1. the aqueous cleavage of the Si-H bond of Si-H on the dimer of a nine-atom cage cut from Si(100) and capped with H (a cluster model of silicon) by water (helped by NH3), 3 further explicit waters, etchant at 1 mol/L, an alternative to the lowest path found, associative path: ωB97M-V/C-PCM//B3LYP-D4 (remark: this method missed its lab check) Gibbs free energy barrier at 25 °C (largest rise from the reactants or any preceding minimum) 118.7 kJ mol⁻¹
2. bare monoclinic HfO2(001), ordered monolayer of the thiol C6HF5S (R-SH → RS* + H*, R = pentafluorophenyl, H* on a surface anion): BEEF-vdW on rev-vdW-DF2 geometries (remark: this kind of calculation missed its lab check; at one density or more, includes a rearrangement of the surface; at one density or more, the reference surface relaxed to a lower form) grafting density giving the lowest per-molecule energy (of 1.9, 2.53 and 3.79) 1.90 molecules/nm²
3. bare Ir(111), band of the Al-C stretch of CH3 bonded to Al (mixed with the rock of CH3 bonded to Al; one mode per cell) at the reacting site before the step Cl* + AlMe2* → AlMe2Cl (earlier: AlMe2Cl monomer dissociates at its bond to Cl), 1.0 nm² cell: r²SCAN+rVV10 avg. bond length (stretching bonds) 1.942 Å, Cartesian harmonic force constant k coupling the two atoms along their bond 12.2 eV/Å², portion of the band attributable to the stated motion 53 %
4. amorphous In-Zn oxide (In:Zn = 1:5), O atom (bonded to 2 In and 2 Zn; 2.84 Å from the defect) at an O vacancy (charge 0; the missing O was bonded to 2 In and 2 Zn; nearest metals In at 1.2 Å, Zn at 2.0 Å, In at 2.5 Å, Zn at 2.7 Å and Zn at 3.6 Å): HSE06 on r²SCAN geometries (remark: such values missed their lab check; a learned potential made the glass) nuclear quadrupole coupling constant C_Q of ¹⁷O -3.43 MHz
5. oxidation of the Si-Si bond in the SiH$_3$-SiH$_3$ cluster (a model for silicon) by H$_2$O$_2$ in aqueous medium, no further explicit waters, etchant at 1 mol/L, one-step oxidation: ωB97M-V/SMD//B3LYP-D4 (remark: this method missed its lab check) gas-phase electronic energy term in the Gibbs free energy barrier ΔG‡ at 25 °C 167.6 kJ mol⁻¹, solvation contribution to the Gibbs free energy of activation (implicit solvent, 25 °C) -51.3 kJ mol⁻¹, zero-point energy contribution to the Gibbs free energy of activation at 25 °C 5.9 kJ mol⁻¹, thermal enthalpy contribution to ΔG‡ at 25 °C -0.8 kJ mol⁻¹, entropy term (-TΔS) of the free energy barrier at 25 °C 38.5 kJ mol⁻¹
6. GaN(0001) with every top Ga capped, three quarters by NH$_2$ and one quarter by NH$_3$, recoil ejection of NH3 from the surface, whole NH$_3$ group kicked along the outward surface normal, 1 N–Ga bond to the surface, group's N atom 0.55 Å below the topmost atom, 1.05 nm² cell, 0 K: HSE06 on r²SCAN geometries (remark: not checked against measurements) single-point removal energy of neutral NH$_3$ with no geometry optimization 2.19 eV
7. In-Ga-O in the amorphous phase (In:Ga at. ratio 1:2), Ga atom (neighbours O at 1.81, 1.82, 1.85 and 1.87 Å; nearest metal Ga at 3.14 Å; 2.42 Å from the defect) at interstitial H (charge +1; as a hydroxyl; nearest metals Ga at 2.4 Å, Ga at 2.5 Å, In at 3.0 Å, Ga at 3.2 Å and Ga at 3.3 Å): DFT (r2SCAN) (remark: not checked against measurements; a learned potential made the glass; includes a lasting rearrangement of the glass; without the cell's charged background, about 0.2 eV higher per unit of positive charge; with the core hole its sign may differ) initial-state Ga 1s core-level binding energy shift relative to the Ga average in the defect-free film 0.10 eV, initial-state Ga 1s core-level binding energy shift relative to the same atom in the defect-free structure 0.14 eV
8. zinc-blende gallium monophosphide (space group #216), $\mathrm{Cd_{Ga}}$–$\mathrm{Te_{P}}$ center, lowest-energy configuration for each charge state: hybrid DFT (HSE06) (remark: not checked against measurements) defect relaxation volume for q = 0 23.3 Å³, dE_f/dε for biaxial strain in the (001) plane, tension positive, q = 0 -146 meV/%, rate of change of the formation energy with uniaxial-stress tensile strain along [110], q = 0, lowest value over orientations -79 meV/%, maximum ∂E$_{form}$/∂ε over orientations, uniaxial tension along [110] with lateral relaxation, charge state 0 -63 meV/%